DFT results

In-Ga-O in the amorphous phase (In:Ga at. ratio 1:2), Ga atom (bonded to 4 O at 1.81 to 1.88 Å), pristine, quenched model 6 by r2SCAN meta-GGA (remark: such values missed their lab check; a learned potential made the glass) → quadrupole coupling C_Q of ⁷¹Ga 25.1 MHz, field-gradient asymmetry η 0.11
Ga-Zn-O in the amorphous phase (Ga:Zn at. ratio 1:2), Ga atom (bonded to 5 O; to 4 O without the defect; 3.19 Å from the defect) at an O vacancy (charge 0; the missing O was bonded to 1 Ga and 3 Zn; nearest metals Zn at 1.4 Å, Zn at 1.8 Å, Zn at 1.8 Å, Ga at 3.2 Å and Zn at 3.2 Å) by LAK on r²SCAN geometries (remark: such values missed their lab check; a learned potential made the glass; includes a lasting rearrangement of the glass) → quadrupole coupling C_Q of ⁷¹Ga 25.9 MHz
amorphous mixed oxide of indium, gallium and zinc in the atomic proportions 3:2:1, Ga atom (bonded to 4 O; 3.11 Å from the defect) at an O vacancy (charge +2; the missing O was bonded to 1 In, 1 Ga and 1 Zn; nearest metals Ga at 2.1 Å, Zn at 2.1 Å, In at 2.2 Å, Ga at 3.1 Å and Ga at 3.3 Å) by r2SCAN meta-GGA (remark: such values missed their lab check; a learned potential made the glass) → quadrupole coupling C_Q of ⁷¹Ga 16.9 MHz, field-gradient asymmetry η 0.64
amorphous mixed oxide of indium, gallium and zinc in the atomic proportions 1:4:1, Ga atom (bonded to 4 O; 2.69 Å from the defect) at an O vacancy holding one H (charge -1; as H on metal; the missing O was bonded to 2 Ga and 1 Zn; nearest metals Ga at 1.5 Å, Ga at 1.5 Å, Zn at 2.1 Å, Zn at 3.5 Å and Zn at 3.6 Å) by HSE06 on r²SCAN geometries (remark: such values missed their lab check; a learned potential made the glass; metals trap two of the electrons, and in HSE06 such forms are almost never as stable as charge +1) → quadrupole coupling C_Q of ⁷¹Ga 22.5 MHz
amorphous InGaZnO4 (cooled at 3 K/ps), Ga atom (bonded to 4 O; 3.18 Å from the defect) at an O vacancy with one H 3.4 Å away (charge -1; as H on metal; the missing O was bonded to 2 Ga and 2 Zn; the metals nearest to the vacant site are Zn at 1.3 Å, Zn at 1.6 Å, Ga at 2.3 Å, In at 2.8 Å and Ga at 3.2 Å) by r2SCAN meta-GGA (remark: such values missed their lab check; a learned potential made the glass; it may ionize in a larger cell; metals trap two of the electrons, and in HSE06 such forms are almost never as stable as charge +1) → quadrupole coupling C_Q of ⁷¹Ga 21.0 MHz, field-gradient asymmetry η 0.76
amorphous In-Ga oxide (In:Ga = 2:1), Ga atom (bonded to 4 O; 3.11 Å from the defect) at interstitial H (charge -1; as H on metal; nearest metals Ga at 1.5 Å, In at 2.5 Å, Ga at 2.6 Å, Ga at 3.1 Å and In at 3.4 Å) by r2SCAN meta-GGA (remark: such values missed their lab check; a learned potential made the glass; usually not the lowest form at this charge; includes a lasting rearrangement of the glass) → quadrupole coupling C_Q of ⁷¹Ga 14.8 MHz, field-gradient asymmetry η 0.21
Ga-Zn-O in the amorphous phase (Ga:Zn at. ratio 2:1), Ga atom (bonded to 4 O at 1.80 to 1.89 Å) (the lower in coupling of 2 such), pristine, quenched model 3 by HSE06 on r²SCAN geometries (remark: such values missed their lab check; a learned potential made the glass) → quadrupole coupling C_Q of ⁷¹Ga -17.1 MHz
Ga-Zn-O in the amorphous phase (Ga:Zn at. ratio 5:1), Ga atom (bonded to 5 O at 1.87 to 2.23 Å), pristine, quenched model 8 by HSE06 on r²SCAN geometries (remark: such values missed their lab check; a learned potential made the glass) → quadrupole coupling C_Q of ⁷¹Ga -14.7 MHz